Task: estimate the PBEsol on HSE06 geometries result for the Ge_Si–H_i complex in silicon (Si) (charge 0, spin 1/2, about C3v symmetry, nucleus: Si with 4 Si at 2.34 to 2.36 Å, 8.15 Å from the atom with the most spin, mean of 3 alike) (remark: this charge is never the stable one; probably depends on the cell's size).
Answer: net spin on the atom (in its Voronoi cell) 0.010 electrons